Simulation summary

## CuBiSCl<sub>2</sub> (100) [#63], 8.0 Å thin film
DFT-PBE results
E<sub>surf</sub>: 0.19 J/m^2

## HfSiO<sub>4</sub> (hafnium orthosilicate) [#65], O-site P (PO) (next to 1 Si), 12.5% P substitution
HSE06+D3(BJ)-ATM results
computed energy of the lowest unoccupied state relative to the highest occupied state: 0.755 eV
net spin magnetization integrated over the cell: 1 μB
maximum atom-resolved spin moment: 0.353 μB

## siderite (ferrous carbonate), O-site N (NO), 4.17% N substitution
DFT-PBEsol results
remark: doubtful
DOS near E<sub>F</sub> (about ±0.4 eV): 0.585 states/eV per atom
spin polarization near the Fermi level: -97.22 %

## CsRbPdCl<sub>6</sub> [#216]
WC results
remark: doubtful
orientationally averaged effective hole mass (harmonic average): 1.710 mₑ